Computed values

At the r2SCAN+rVV10 level, a freestanding AlN thin film with (11-20) orientation and 10 cation layers derived from the wurtzite structure (P63mc) (with 4 H2O taken up on each face per 27 Å² cell) (remark: not checked against measurements; some molecules are loosely bound and turn easily; sensitive to the arrangement of H; the k-mesh can miss a band edge) shows a bulk-referenced electron affinity (average of the two surfaces) of 2.22 eV. At the one-shot HSE06 on r2SCAN+rVV10 orbitals and geometries level, a slab model of the orthorhombic Pca21 Hf0.5Zr0.5O2 (001) surface (free-standing, 6 cation layers) (polar axis c, Hf and Zr in alternate planes, with 1 × (Cl⁻ added on the positive face and H⁺ added on the negative face) per 26 Å² cell) (remark: not checked against measurements; sensitive to the arrangement of H; the k-mesh can miss a band edge) shows an E_vac − E_CBM(bulk) at the positive polar face of 2.12 eV and a bulk-referenced electron affinity (negative polarization face) of 1.70 eV.